Calculated properties

With strained cells' levels (r2SCAN, without spin-orbit coupling), we obtain for SnGeTe2 (R3m) (temperature: 300, bands: hse06, carriers: holes, doping: 19) a holes' deformation potential of 3.4 eV.

With strained cells' levels (r2SCAN, without spin-orbit coupling), we obtain for Tl2SeS (Fmmm) (temperature: 600, bands: hse06, carriers: holes, doping: 19) a holes' deformation potential of 4.3 eV.

With strained cells' levels (r2SCAN, without spin-orbit coupling), we obtain for In4S3 (indium sulfide) (Pnnm) (temperature: 600, bands: hse06, carriers: holes, doping: 19) a holes' deformation potential of 2.2 eV.

Calculations on CuAu2TaTe4 (copper gold tantalum telluride) (P-42m) (temperature: 600, bands: hse06, carriers: holes, doping: 19) with strained cells' levels (r2SCAN, without spin-orbit coupling) yield a holes' deformation potential of 1.2 eV.

Calculations on Au4SiSe4 (I-42m) (temperature: 900, bands: hse06, carriers: holes, doping: 19) with strained cells' levels (r2SCAN, without spin-orbit coupling) yield a holes' deformation potential of 1.6 eV.

Calculations on In6CdAs4Se4 (F-43m) (temperature: 600, bands: hse06, carriers: holes, doping: 19) with strained cells' levels (r2SCAN, without spin-orbit coupling) yield a holes' deformation potential of 1.9 eV.

With strained cells' levels (r2SCAN, without spin-orbit coupling), we obtain for HgZnTe2 (mercury zinc telluride) (I-42d) (temperature: 600, bands: hse06, carriers: holes, doping: 19) a holes' deformation potential of 2.6 eV.

With strained cells' levels (r2SCAN, without spin-orbit coupling), we obtain for ZrSn2Se4 (zirconium tin selenide) (Pbam) a holes' deformation potential of 1.7 eV.

With strained cells' levels (r2SCAN, without spin-orbit coupling), we obtain for Os2HfSi (Fm-3m) (temperature: 900, bands: hse06, carriers: holes, doping: 19) a holes' deformation potential of 1.9 eV.

Calculations on Sr5Cu2O8 (strontium copper oxide) (I4/mmm) with strained cells' levels (r2SCAN, without spin-orbit coupling) yield a holes' deformation potential of 1.7 eV.

Calculations on CsPbP (cesium lead phosphide) (P63mc) (temperature: 600, bands: hse06, carriers: holes, doping: 19) with strained cells' levels (r2SCAN, without spin-orbit coupling) yield a holes' deformation potential of 0.6 eV.

Calculations on KTl3Cu4O4 (C2) (temperature: 300, bands: hse06, carriers: holes, doping: 19) with strained cells' levels (r2SCAN, without spin-orbit coupling) yield a holes' deformation potential of 0.9 eV.

Calculations on 2H-SiC (P63mc) (temperature: 300, bands: hse06, carriers: holes, doping: 19) with strained cells' levels (r2SCAN, without spin-orbit coupling) yield a holes' deformation potential of 4.6 eV.

Calculations on MgTe2 (magnesium telluride) (Pbca) (temperature: 600, bands: hse06, carriers: holes, doping: 19) with strained cells' levels (r2SCAN, without spin-orbit coupling) yield a holes' deformation potential of 1.6 eV.

With strained cells' levels (r2SCAN, without spin-orbit coupling), we obtain for Cu2CdP8 (copper cadmium phosphide) (P1) a holes' deformation potential of 1.1 eV.

Calculations on NaSbTeSe (R3m) (temperature: 900, bands: hse06, carriers: holes, doping: 19) with strained cells' levels (r2SCAN, without spin-orbit coupling) yield a holes' deformation potential of 2.1 eV.

Calculations on rock-salt PbTe (Fm-3m) (temperature: 300, bands: hse06, carriers: holes, doping: 19) with strained cells' levels (r2SCAN, without spin-orbit coupling) yield a holes' deformation potential of 2.8 eV.

Calculations on BaSrMgP2 (Cmc21) with strained cells' levels (r2SCAN, without spin-orbit coupling) yield a holes' deformation potential of 2.9 eV.

Calculations on Ga2Te5 (gallium telluride) (Pnnm) with strained cells' levels (r2SCAN, without spin-orbit coupling) yield a holes' deformation potential of 1.8 eV.

Calculations on InLa3Po6 (Cmc21) (temperature: 900, bands: hse06, carriers: holes, doping: 19) with strained cells' levels (r2SCAN, without spin-orbit coupling) yield a holes' deformation potential of 2.2 eV.

Calculations on KGaSb4 (potassium gallium antimonide) (Pnma) (temperature: 600, bands: hse06, carriers: holes, doping: 19) with strained cells' levels (r2SCAN, without spin-orbit coupling) yield a holes' deformation potential of 2.5 eV.

Calculations on InZnON (Pca21) with strained cells' levels (r2SCAN, without spin-orbit coupling) yield a holes' deformation potential of 0.9 eV.

With strained cells' levels (r2SCAN, without spin-orbit coupling), we obtain for MgHgSn2P4 (magnesium mercury tin phosphide) (I-4) a holes' deformation potential of 1.4 eV.

Calculations on CdAs2 (cadmium arsenide) (I4122) (temperature: 300, bands: hse06, carriers: holes, doping: 19) with strained cells' levels (r2SCAN, without spin-orbit coupling) yield a holes' deformation potential of 0.4 eV.